Calculated properties

third saddle point along the aqueous acidic hydrolysis path of the Si-N bond of SiF₃-NHSiH₃ (cluster model for silicon nitride) with H₃O⁺, 6 further explicit waters, etchant at 1 mol/L, associative path; at this point: H transfer by B3LYP-D4/C-PCM -> d(Si–N) for the bond to the leaving group 1.792 Å, magnitude of the imaginary vibrational frequency 862 cm^-1
SiO₂-capped Si₀.₇₅Ge₀.₂₅(110) pseudomorphically strained to silicon, Si atom (bonded to 1 O at 1.87 Å and 3 Si at 2.34 to 2.38 Å; 2.5 Å from the defect's centre; 0.8 Å into the Si0.75Ge0.25 from the interface) at interstitial H (charge +1; 1.2 Å into the amorphous SiO2 from the interface) in a stack by HSE06 ΔSCF (remark: atoms' shifts narrowly missed their lab check; one small model of the interface; the frozen core made Si's shifts 12% too large in test molecules) -> Si 2p XPS peak shift towards higher binding energy from the mean peak position inside defect-free Si₀.₇₅Ge₀.₂₅ 1.68 eV
a single Ag adatom on Cu(100) under 3% of biaxial tension by r²SCAN+rVV10 -> place-exchange energy with a surface atom 0.268 eV
cubic OsSi (osmium monosilicide) in Pm-3m, cubic, freestanding (111) thin film (t = 1.78 nm), 21 atomic planes, both outermost planes Si, [1-21] transport at 300 K by RPBE on rescaled r²SCAN geometries (remark: not checked against measurements) -> width-normalised Sharvin conductance GSh/W 11.0 G₀/nm, ballistic conductance per unit cross-sectional area 0.475 ×10¹⁵ S/m², ballistic conductance per unit area relative to bulk 0.974, (σ/τ)/(σ/τ)_bulk at equal constant τ 0.653
IrF₆* → IrF₅* + F* on Al/Ir-terminated IrAl(110) with 3.9 preadsorbed C₂H₅ per nm², in-plane cell area 1.02 nm² by optB88-vdW//rev-vdW-DF2 (remark: the same calculation in rev-vdW-DF2 missed its lab check on clean surfaces' barriers) -> transition-state energy relative to the adsorbed reactant 0.04 eV, apparent activation energy relative to the gas-phase reactant -5.07 eV
alpha-aluminium oxide in R-3c, rhombohedral, rhenium replacing aluminum, charge +2, spin 1, about C1 symmetry, nucleus: O with 1 Re at 1.88 Å and 3 Al at 1.89 to 2.12 Å, 1.88 Å from the atom with the most spin by HSE06 hybrid DFT -> ¹⁷O hyperfine coupling (Axx + Ayy + Azz)/3 -0.68 MHz, anisotropic ¹⁷O hyperfine coupling constant b (A∥ = a + 2b) -6.11 MHz, CQ(¹⁷O) -2.37 MHz, η 0.31, net unpaired spin inside the atomic Voronoi polyhedron 0.080 electrons, atomic p spin population ρp (PAW sphere) 0.035 electrons
amorphous Ta2O5 with 4.7 OH per nm², reaction O-H* + O-Ti(OiPr)3* → (O)2Ti(OiPr)2* + iPrOH (later ligand exchange; following O-H* + Ti(OiPr)4 → O-Ti(OiPr)3* + iPrOH; the grafted Ti is bonded to two O and one OH of the surface), 1.27 nm² cell by HSE06-D3(BJ)//r²SCAN+rVV10 (remark: not checked against measurements; one patch of a glass that a learned potential made) -> desorption energy of the gas-phase product 1.76 eV
the reaction CC(O)CO* → CCO* + CO* on Ir(100) by RPBE//rev-vdW-DF2 -> transition-state energy relative to the adsorbed reactant 0.15 eV
reaction Mo(C6H6)2* + O* → Mo(C6H6)* + cyclo[CH(O)CHCHCHCHCH]* on Mo(321) by r²SCAN+rVV10//rev-vdW-DF2 (remark: this method puts whole depositions too far uphill; an adsorbate's ring lies on the surface, and has nearly left its metal) -> ΔE of reaction with adsorbates at infinite separation 0.85 eV
amorphous Co2Si, melt-quenched, begun with parallel moments by r²SCAN on PBEsol geometries (remark: this functional tends to overestimate metals' moments; a learned potential made the glass) -> N(EF) 0.63 states/(eV atom), energy above the Pnma crystal 0.160 eV/atom
reaction Ni(CH2CHCH2)(Cp)* → Ni(CH2CHCH2)* + (Cp)* on Ni-terminated δ-Ni2Si(100) (axes b < a < c) precovered with 7.6 H per nm², in-plane cell area 1.05 nm² by harmonic transition-state theory on optB88-vdW//rev-vdW-DF2 (remark: the same calculation in rev-vdW-DF2 missed its lab check on clean surfaces' barriers; the layer rearranges into a higher form than its reference, and a lower one may exist; an adsorbate's ring lies on the surface, and has nearly left its metal; may be too fast, as any rise to the separated fragments isn't counted) -> log₁₀ of the forward rate constant kf (s⁻¹) at 200 °C 13.0, log₁₀ of the forward rate constant kf (s⁻¹) at 300 °C 13.0, log₁₀ of the forward rate constant kf (s⁻¹) at 400 °C 13.1
gas-phase reaction Hf(MeCp)2(CH3)2 + SiH(NH2)3 → HfH(MeCp)2(CH3) + Si(CH3)(NH2)3, second reactant: a molecular model of a hydride on nitride; surface modeled: silicon nitride by PW6B95-D3(BJ)//ωB97X-D3(BJ) (remark: not checked against measurements) -> Δ‡H at 298 K (singlet PES, referenced to separated reactants) 55.8 kJ mol⁻¹
B3 aluminium arsenide, titanium replacing aluminum, overall spin moment 1 μB when the defect charge is 0, 2 μB when it is -1 by HISS -> mass-weighted displacement ΔQ between charge states 0 and -1 1.34 amu^½ Å, maximum displacement of any atom between the q = 0 and q = -1 geometries 0.06 Å
(101) surface of α-cristobalite SiO₂ with 4.9 Q³ silanols/nm², band of the O-H stretch of hydrogen-bonded OH bonded to Si and Ta (one mode per cell) at the reacting site before the step Ta-O-H* + HfCl4 → Ta-O-HfCl3* + HCl (earlier: TaCl5 binds at O-H and loses Cl as HCl, then H2O replaces the grafted group's Cl with OH, releasing HCl (four times)), in-plane cell area of 1.6 nm² by DFT (PBEsol) (remark: such values missed their lab check in r2SCAN+rVV10) -> ν̃_harm 3301 cm^-1
hexagonal InP (indium monophosphide) in P6₃mc, hexagonal, wurtzite phase, under uniaxial tensile stress in the [2-1-10] direction by r2SCAN meta-GGA -> effective elastic modulus of the slowest sound wave at tensile strain ε = 22.5% 6.8 GPa
amorphous indium gallium zinc oxide with an atomic ratio of In:Ga:Zn = 1:1:4, O atom (bonded to 4 Zn; 3.85 Å from the defect) at interstitial H (charge -1; as a hydroxyl; nearest metals Zn at 2.3 Å, Zn at 2.5 Å, Zn at 2.5 Å, Zn at 2.6 Å and Zn at 2.9 Å) by r2SCAN meta-GGA (remark: not checked against measurements; a learned potential made the glass; metals trap two of the electrons, and in HSE06 such forms are almost never as stable as charge +1; includes a lasting rearrangement of the glass; without the cell's charged background, about 0.2 eV higher per unit of positive charge; with the core hole its sign may differ) -> O 1s XPS binding energy shift (initial-state approximation) referenced to the mean of all O sites in the defect-free film -0.33 eV, defect-induced initial-state shift in the O 1s binding energy of the same atom 0.02 eV
Al(N(CH3)2)3 adsorbed on Al-terminated θ-CuAl2(001) precovered with 21.9 Cu per nm², 1.83 nm² cell by r²SCAN+rVV10//rev-vdW-DF2 (remark: the same calculation in rev-vdW-DF2 missed its lab check on clean surfaces; the surface itself rearranges; the layer has a lower arrangement that the search missed; the layer is metastable) -> adsorption energy E_ads (negative = bound) -3.57 eV, adsorption energy difference from the bare surface (positive if weaker) -0.66 eV
a-In-Zn-O (cation ratio In:Zn = 1:2), O atom (neighbours Zn at 1.98 Å (which has 4 O), Zn at 1.99 Å (4 O), Zn at 2.02 Å (4 O), In at 2.15 Å (5 O)), quenched sample no. 4, free of defects, convolved with a 1 eV broadening function, energies calibrated on the observed peak of ZnO by LAK with a full core hole on r²SCAN geometries (remark: not checked against measurements; a learned potential made the glass) -> σ_peak of the O K-edge absorption (single peak) 1.15 Mb
Ru growth on Ru(10-11) by thermal ALD with alternating pulses of Ru(acac)2(CO)₂ and SiH₄, doses: 10 Pa for 2 s then 100 Pa for 10 s, with 5 s purges, acac: acetylacetonate by a mean-field microkinetic model on r²SCAN+rVV10//rev-vdW-DF2 (worse than guessing on published processes) (remark: this model missed its lab check; the precursor already loosens a ligand as it lands; the model has no sink for the precursor's carbon, so any that stays limits growth; no growth of Ru, with solid SiO2 favoured; that may be false, as this functional puts deposition too far uphill) -> net number of Ru atoms deposited per unit area per cycle at 100 °C 0.00 atoms/nm²
the aqueous cleavage of the Si-Si bond of SiF3-Si(SiH3)(GeH3)2 (a cluster model of SiGe) by F⁻, 3 further explicit waters, etchant at 1 mol/L, associative path by LC-ωPBE-D3(BJ)/SMD//B3LYP-D4 (remark: this method missed its lab check; no saddle was found, so a constrained structure stands in for it) -> activation free energy from the separated reactants to the first transition state (Si–F bond formation) at 25 °C 33.1 kJ mol⁻¹
monoclinic ZrO2 in P21/c, Ga on Zr's site next to Ge on Zr's site, charge 0, spin 1/2, about C1 symmetry, nucleus: Zr with 7 O at 2.09 to 2.25 Å, 3.36 Å from the atom with the most spin by r²SCAN on HSE06 geometries (remark: a lower, rearranged state exists) -> quadrupole interaction constant eQV_zz/h for zirconium-91 -23.7 MHz, net unpaired spin inside the atomic Voronoi polyhedron -0.004 electrons
reconstructed hydroxylated tetragonal SrTiO₃(001) with SrO termination, μ2-OH bridging two Sr plus lattice OH, after adsorption of 6.6 HF/nm², reaction HF(g) → HF(surface, split or whole), surface area of 1.21 nm² per cell by r²SCAN+rVV10 (remark: not checked against measurements; a rebuilt layer, which a real surface needn't reach) -> average reaction energy from zero to this coverage -1.67 eV, mean reaction energy between 5.0 nm⁻² and this coverage -1.55 eV
hydroxylated m-HfO₂(-111) (2.3 terminal OH, 2.3 bridging OH and 2.3 H₂O per nm²), reaction O-H* + InMe3 → O-InMe2* + CH4 (first ligand exchange), A = 1.31 nm² per surface cell by transition-state theory on ωB97M-V//r²SCAN+rVV10 (remark: r2SCAN+rVV10 missed its lab check on barriers) -> log10 of the number of barrier crossings per second per free site from the gas at 1 Torr, 200 °C 3.7, log10 of the number of barrier crossings per second per free site from the gas at 1 Torr, 300 °C 3.0, log10 of the number of barrier crossings per second per free site from the gas at 1 Torr, 400 °C 2.6
ZrCl₂ on Al-terminated ZrAl₃(110) with the ZrAl₃-type (D0₂₃) structure by RPBE//rev-vdW-DF2 (remark: the same calculation in rev-vdW-DF2 missed its lab check) -> formation energy relative to Zr(s), HCl(g) and H₂(g) -3.57 eV
a free-standing (10-10) film of 6 cation layers cut from wurtzite (P63mc) GaN, 2×1 cell, bare, doped with 1 In for Ga per 33 Å² cell, dopants in the outermost cation layer by one-shot HSE06 on r²SCAN+rVV10 orbitals and geometries (remark: not checked against measurements) -> solution energy (taking up wurtzite InN and giving off wurtzite GaN) 0.184 eV per In
a-As₂Se₃, one triplet O2 molecule, bottleneck of one cell, d(center–nearest atom) = 1.79 Å in the unperturbed host, guest–host d_min = 2.81 Å for O···Se by r²SCAN on r²SCAN+rVV10 geometries (remark: not checked against measurements; a learned potential made the glass; the search can miss sites where the gas takes an electron or reacts; a lower path may be missing; the top is approximate, as no saddle converged) -> energy barrier for permeation from the gas phase to the highest saddle point on the most favourable path through the glass 0.95 eV, migration energy Em (deepest site to the peak of the lowest-barrier path across the glass) 0.87 eV
the aqueous conversion of [Hf(C5HF6O2)(OH)3(H2O)] (distorted octahedral, singlet, ligand bound by 2 carbonyl O) to [Hf(C5HF6O2)(OH)3(H2O)2] (capped octahedral, singlet, ligand bound by 2 carbonyl O), balanced by liquid water; ligand, in any protonation state: hexafluoroacetylacetonate by LC-ωPBE-D3(BJ)/SMD//B3LYP-D4 with no outer waters (remark: not checked against measurements) -> standard Gibbs energy difference (products − reactants) at 25 °C 22.5 kJ mol⁻¹
(2×1)-reconstructed Si(100) surface with each dimer atom capped by a single H, band of the skeletal bend at CH bonded to two C and Hf (mixed with the bend of CH bonded to two C and Hf; the highest in wavenumber of 3 such; 2 modes per cell) at the reacting site after the step Si-H* + Hf(MeCp)2Me(OMe) → Si-Hf(MeCp)2(OMe)* + CH4, in-plane cell area of 1.2 nm² by r²SCAN+rVV10 (remark: the product may have lower forms) -> portion of the band attributable to the stated motion 50 %
amorphous In-Ga-Zn oxide (In:Ga:Zn = 2:3:1), O atom (of a hydroxyl; neighbours Ga at 2.10 Å (which has 6 O), In at 2.29 Å (6 O), Zn at 2.32 Å (5 O); H at 0.989 Å; 0.99 Å from the defect) at interstitial H (charge +1; as a hydroxyl; nearest metals Ga at 2.5 Å, Zn at 2.6 Å, Zn at 2.8 Å, In at 2.9 Å and In at 2.9 Å) by r2SCAN meta-GGA (remark: such values missed their lab check; a learned potential made the glass) -> NQCC C_Q for ¹⁷O -5.02 MHz, quadrupole asymmetry parameter η 0.35
cubic CoSi₂ (cobalt disilicide) in Fm-3m, cubic, (111) cleavage with Mo replacing Co atoms at the fracture plane, fluorite-type structure, 2.05 Mo per nm² (1 per 4 primitive surface cells), charge-neutral cell, cleaved between atomic planes 1.53 Å apart, Si-terminated on both sides by PBEsol on rescaled r²SCAN geometries (remark: not checked against measurements) -> change in the work of rigid separation from the pure host value, per molybdenum atom -0.30 eV, peak cohesive stress in unrelaxed cleavage, approximated by the stress at r2SCAN's peak-stress opening 28.1 GPa, peak traction change Δσ_max/σ_max,0 relative to the pure crystal (estimated at the r²SCAN peak opening) -3.6 %
amorphous HfO₂/monolayer MoS₂ stack, O atom (bonded to 3 Hf at 1.97 to 2.20 Å; 2.1 Å from the defect's centre; 3.3 Å into the amorphous HfO2 from the interface) at an O vacancy (charge 0; 4.2 Å into the amorphous HfO2 from the interface) in a stack by r²SCAN ΔSCF on HSE06+D3(BJ) geometries (remark: atoms' shifts narrowly missed their lab check; one small model of the interface) -> ΔEB(O 1s) referenced to the average line position inside the a-HfO₂ layer without the defect 0.19 eV
NH₃ attack on a Si(OSiH₃)₃-OH cluster representing SiO₂ with Si–O bond rupture in aqueous medium, 3 additional explicit H₂O, etchant at 1 mol L⁻¹, associative reaction path by ωB97M-V/C-PCM//B3LYP-D4 (remark: this method missed its lab check; the change with temperature is unreliable) -> log10 of the pseudo-first-order Eyring rate constant per bond in s⁻¹ at 80 °C and 1 mol/L etchant -10.1